According to DFT-r2SCAN, the (11-20) surface of NiCu3 intermetallic in P-6m2, No. 187 (t_film = 3.7 Å) has a density of electronic states g(E) within roughly 0.2 eV on either side of the Fermi level of 0.491 states/eV per atom, a spin polarization around the Fermi energy of -35.71 % and a max. atomic spin moment ms of 0.754 μ_B.
According to BEEF-vdW, the (11-20) surface of PtPd2Te3Se3 in P3m1, No. 156 (t_film = 7.8 Å) has a density of electronic states g(E) within roughly 0.2 eV on either side of the Fermi level of 0.440 states/eV per atom.
At the SCAN+rVV10 level, the (010) surface of IrB in Pnma (7.6 Å film) shows a density of electronic states g(E) within roughly 0.2 eV on either side of the Fermi level of 0.228 states/eV per atom.
According to DFT-PBEsol, the (100) surface of HfTiN2 in C2/m (4.6 Å film) has a density of electronic states g(E) within roughly 0.2 eV on either side of the Fermi level of 0.724 states/eV per atom.
At the DFT (LDA) level, the (100) surface of calcium iridium nickel phosphide CaIrNiP2 in I-4m2, No. 119 (t_film = 9.9 Å) shows a density of electronic states g(E) within roughly 0.2 eV on either side of the Fermi level of 0.523 states/eV per atom.
At the LDA+SOC level, the (101) surface of Pt5Al intermetallic in P4/mmm, No. 123 (t_film = 10.8 Å) shows a density of electronic states g(E) within roughly 0.2 eV on either side of the Fermi level of 0.899 states/eV per atom.
According to WC, the (100) surface of Y3PSb2 in I4/mmm, No. 139 (t_film = 10.5 Å) (remark: doubtful) has a density of electronic states g(E) within roughly 0.2 eV on either side of the Fermi level of 0.323 states/eV per atom.
At the HSEsol level, the (001) surface of Pt2Ni intermetallic in I4/mmm, No. 139 (t_film = 5.5 Å) (remark: doubtful: the cells may be in different spin or electronic states, so their differences needn't come from the stated change) shows a density of electronic states g(E) within roughly 0.2 eV on either side of the Fermi level of 0.329 states/eV per atom, a spin polarization around the Fermi energy of -10.66 % and a max. atomic spin moment ms of 1.418 μ_B.
At the DFT-PBEsol level, the (110) surface of orthorhombic RuB2 (t_film = 4.9 Å) shows a density of electronic states g(E) within roughly 0.2 eV on either side of the Fermi level of 0.408 states/eV per atom.
According to DFT-HSE06, a (10-10)-oriented slab of MgYAl intermetallic (thickness ≈ 9 Å) has a density of electronic states g(E) within roughly 0.2 eV on either side of the Fermi level of 0.816 states/eV per atom.
According to DFT-PBEsol, the (11-20) surface of Y3PS2 in P-3m1 (7.8 Å film) has a density of electronic states g(E) within roughly 0.2 eV on either side of the Fermi level of 0.482 states/eV per atom.
According to DFT-r2SCAN, the (110) surface of MoRu3Al2 in P4/mmm (6.3 Å film) has a density of electronic states g(E) within roughly 0.2 eV on either side of the Fermi level of 0.877 states/eV per atom.
At the DFT-r2SCAN level, a (001) film of Zr2C (about 9 Å thick) shows a density of electronic states g(E) within roughly 0.2 eV on either side of the Fermi level of 0.538 states/eV per atom.
According to DFT-r2SCAN, a (11-20)-oriented slab of LiYbPb intermetallic (~10 Å thick, outermost Li replaced by Au) (remark: doubtful) has a density of electronic states g(E) within roughly 0.2 eV on either side of the Fermi level of 2.527 states/eV per atom.
According to r2SCAN+rVV10, the (0001) surface of NbNi3 intermetallic in R-3m, No. 166 (t_film = 6.4 Å) has a density of electronic states g(E) within roughly 0.2 eV on either side of the Fermi level of 0.638 states/eV per atom.
At the DFT-PBEsol level, the (110) surface of TiWMoAl intermetallic in F-43m, No. 216 (t_film = 4.4 Å) shows a density of electronic states g(E) within roughly 0.2 eV on either side of the Fermi level of 1.062 states/eV per atom.
According to DFT-PBEsol, the cesium neodymium sulfide CsNdS2 in R-3m, No. 166 has a density of electronic states g(E) within roughly 0.2 eV on either side of the Fermi level of 1.543 states/eV per atom, a mean magnitude of the group velocity on the Fermi surface of 0.661 10⁵ m/s, a spin polarization around the Fermi energy of 100 % and a max. atomic spin moment ms of 2.909 μ_B.
At the optB88-vdW level, the (110) surface of Ti5NbCo4 intermetallic in P4/mmm, No. 123 (t_film = 6.3 Å) shows a density of electronic states g(E) within roughly 0.2 eV on either side of the Fermi level of 0.957 states/eV per atom, a spin polarization around the Fermi energy of 3.18 % and a max. atomic spin moment ms of 0.328 μ_B.
According to DFT-PBEsol, TaNiGa intermetallic in P-62m, No. 189 has a density of electronic states g(E) within roughly 0.2 eV on either side of the Fermi level of 0.467 states/eV per atom, a G_VRH of 90.59 GPa, a polycrystalline Young's modulus (Hill) of 237.1 GPa, a C11 of 314.9 GPa, a C12 of 130.9 GPa and a C13 of 175.1 GPa.
According to DFT-PBEsol, the (10-11) surface of Rh3Al4 intermetallic in R-3m, No. 166 (t_film = 10.7 Å) has a density of electronic states g(E) within roughly 0.2 eV on either side of the Fermi level of 0.487 states/eV per atom.
According to DFT-PBEsol, the (11-20) surface of copper iron antimonide CuFeSb in R3m, No. 160 (t_film = 6.1 Å) (remark: doubtful: the cells may differ in a second way, such as a distortion that only some of them made, so their differences needn't come from the stated change) has a density of electronic states g(E) within roughly 0.2 eV on either side of the Fermi level of 0.547 states/eV per atom, a spin polarization around the Fermi energy of -23.07 % and a max. atomic spin moment ms of 2.506 μ_B.
At the HISS level, TiSe in P-6m2 shows a density of electronic states g(E) within roughly 0.2 eV on either side of the Fermi level of 0.114 states/eV per atom.
According to DFT (LDA), the zirconium nitride Zr3N2 in R3m, No. 160 has a density of electronic states g(E) within roughly 0.2 eV on either side of the Fermi level of 0.745 states/eV per atom.
According to DFT-PBEsol, the (11-20) surface of Co3PtPd intermetallic in R3m, No. 160 (t_film = 7.9 Å) has a density of electronic states g(E) within roughly 0.2 eV on either side of the Fermi level of 1.086 states/eV per atom, a spin polarization around the Fermi energy of -69.59 % and a max. atomic spin moment ms of 2.075 μ_B.
According to vdW-DF-cx, the (110) surface of MoPt5Cu4 in P4/mmm (5.8 Å film) has a density of electronic states g(E) within roughly 0.2 eV on either side of the Fermi level of 0.828 states/eV per atom.
According to DFT-r2SCAN, the (100) surface of PdAu intermetallic in Pmma, No. 51 (t_film = 7.0 Å) has a density of electronic states g(E) within roughly 0.2 eV on either side of the Fermi level of 0.781 states/eV per atom.
According to MGGAC, the (001) surface of NiAl12 intermetallic in Im-3, No. 204 (t_film = 7.5 Å) (remark: doubtful) has a density of electronic states g(E) within roughly 0.2 eV on either side of the Fermi level of 0.308 states/eV per atom.
At the DFT-PBEsol level, a (010) film of WIrRh (about 9 Å thick (on the ordered crystal's own axes), with Ru for the outermost Ir) shows a density of electronic states g(E) within roughly 0.2 eV on either side of the Fermi level of 1.173 states/eV per atom.
At the DFT-HSE06 level, the (110) surface of TaPtCuZn intermetallic in F-43m, No. 216 (t_film = 8.7 Å) shows a density of electronic states g(E) within roughly 0.2 eV on either side of the Fermi level of 0.401 states/eV per atom.
According to DFT (LDA), the (100) surface of LaNiSiN in P4/nmm, No. 129 (t_film = 5.7 Å) has a density of electronic states g(E) within roughly 0.2 eV on either side of the Fermi level of 0.462 states/eV per atom.
At the DFT-HSE06 level, the (001) surface of vanadium platinum boride VPtB in Cmcm, No. 63 (t_film = 4.4 Å) shows a density of electronic states g(E) within roughly 0.2 eV on either side of the Fermi level of 0.530 states/eV per atom.
At the DFT-PBEsol level, the (110) surface of nickel silicide Ni4Si in I4/m, No. 87 (t_film = 7.7 Å) shows a density of electronic states g(E) within roughly 0.2 eV on either side of the Fermi level of 1.262 states/eV per atom.